First-principles data

r2SCAN predicts that ZrNi₂Ge₂ (I4/mmm) has an incompressibility of 162 GPa. r2SCAN predicts that LuPd₂Si₂ (I4/mmm) has a mean atomic volume of 16.5 Å^3/atom. r2SCAN predicts that SrPd₂AuZn₂ (Cmmm) has a formation energy ΔEcp relative to the most competing phases of 44 meV atom⁻¹ and a total DOS at the Fermi energy of 0.37 per eV per atom. r2SCAN+rVV10 predicts that orthorhombic dicobalt phosphide has a formation energy of -0.42 eV per atom. Measurements on Co2P (Pnma) find a formation enthalpy of -187.4 kJ/mol (rhomb, 298 K). r2SCAN predicts that LiY₂CuSe₄ (R3̄m) has a calculated bandgap energy of 0.94 eV. r2SCAN+rVV10 gives Rb2WS4 (Ama2) a formation energy of -1.11 eV per atom. r2SCAN+rVV10 predicts that NaTiF₄ (P2₁/c) has a formation energy of -3.50 eV per atom. r2SCAN predicts that La₃Ir₂Pt (R3̄c) has a magnetic moment per atom of 0.00 μB/atom. HSE06 predicts that Lu2TaO4(AsO4) (I-4m2) has a calculated bandgap energy of 5.90 eV. r2SCAN gives YIrB (P6₃/mmc) a calculated bandgap energy of 0.00 eV. r2SCAN gives Ra₃Tm₄O₉ (R3̄) (remark: 4f moments left out) a magnetic moment per atom of 0.00 μB/atom. r2SCAN+rVV10 predicts that zinc-blende gallium arsenide (F4̄3m) has a crystallographic density Dx of 5.34 g cm⁻³, a formation energy ΔEcp relative to the most competing phases of -441 meV atom⁻¹ and an E_coh of 3.49 eV per atom. In experiments on it, the density is 5.32 g/cm³ (semi-insulating) and the cohesive energy is 3.17 eV per atom (enthalpy of atomisation). r2SCAN predicts that WOs₃B (P6₃/mmc) has a shear modulus of elasticity of 142 GPa and an E-modulus of 378 GPa. PBE gives Zr₂AlSi (Amm2) a magnetic moment per atom of 0.00 μB/atom. r2SCAN predicts that ScV₆Ge₆ (P6/mmm) has a formation energy of -0.47 eV per atom. PBE force theorem, mean field predicts that Mn₂RhPt (Fm3̄m) (transition: Curie) has a Curie temperature TC in the mean-field approximation (force theorem) of 287 K. r2SCAN predicts that Hf2Ni2Sn (Pmn21) has a crystallographic density Dx of 11.04 g cm⁻³, a formation energy ΔEcp relative to the most competing phases of 118 meV atom⁻¹, an E_coh of 5.55 eV per atom and a total DOS at the Fermi energy of 0.28 per eV per atom. r2SCAN predicts that Ca₃In₂Te₄ (R3̄m) has a formation energy of -1.33 eV per atom. r2SCAN predicts that NiIrBe2 (Fm-3m) has a shear modulus of elasticity of 128 GPa and an E-modulus of 324 GPa. r2SCAN+U predicts that Li₂FeO₃ (C2/m) has a crystallographic density Dx of 3.80 g cm⁻³. r2SCAN+rVV10 predicts that SrMn2O4 (P21/m) has a crystallographic density Dx of 5.44 g cm⁻³ and an E_coh of 5.34 eV per atom. r2SCAN+U predicts that FeO (iron(II) oxide) (C2/m) has a crystallographic density Dx of 5.78 g cm⁻³ and a formation energy ΔEcp relative to the most competing phases of 107 meV atom⁻¹. In experiments on FeO (wustite, Fm-3m), the density is 5.956 g/cm³ (X-ray density from cell volume, diffraction). r2SCAN+U predicts that NaBaVO4 (P-1) has a crystallographic density Dx of 4.22 g cm⁻³ and a formation energy ΔEcp relative to the most competing phases of 19 meV atom⁻¹. r2SCAN, at 0 K, by one route predicts that SmFeO₃ (samarium orthoferrite) (R3c) has a spontaneous polarization of 37.4 μC/cm².